DFT results

Calculations on an anatase-phase TiO2/SiO2 superlattice with (100) interfaces (1 and 1 cation planes in turn, stress-free, space group P21/m, the ideal anatase cell's axes) with PBEsol on r2SCAN+rVV10 geometries (remark: not checked against measurements) yield a mean Born effective charge of Si along a of 3.91 e, a mean Born effective charge of Si along b of 3.86 e, a mean Born effective charge of Si along c of 4.46 e, a mean Born effective charge of Ti along a of 5.36 e, a mean Born effective charge of Ti along b of 5.86 e and a mean Born effective charge of Ti along c of 3.93 e.